Simulation summary

According to r2SCAN+rVV10, C$_{18}$H$_{20}$Ag$_2$N$_4$O$_6$S$_2$ (space group P-1) has an elastic constant (C11) of 42.5 GPa, an elastic constant (C12) of 13.7 GPa, an elastic constant (C13) of 10.0 GPa, an elastic constant (C22) of 18.1 GPa, an elastic constant (C23) of 9.8 GPa and an elastic constant (C33) of 32.8 GPa. At the r2SCAN meta-GGA level, Ca2 N4 Ta1 Y1 (space group P2/m) shows an elastic constant (C46) of 0.6 GPa. According to r2SCAN meta-GGA, Ag1 La4 Pd3 (space group Pmm2) has an elastic constant (C11) of 81.5 GPa, an elastic constant (C12) of 50.6 GPa, an elastic constant (C13) of 54.1 GPa, an elastic constant (C22) of 83.4 GPa, an elastic constant (C23) of 63.7 GPa and an elastic constant (C33) of 82.2 GPa. According to r2SCAN+U, Co7(HPO4)4(PO4)2 (space group P-1) has an elastic constant (C11) of 212 GPa, an elastic constant (C12) of 83.4 GPa, an elastic constant (C13) of 68.6 GPa, an elastic constant (C22) of 200 GPa, an elastic constant (C23) of 83.5 GPa and an elastic constant (C33) of 165 GPa.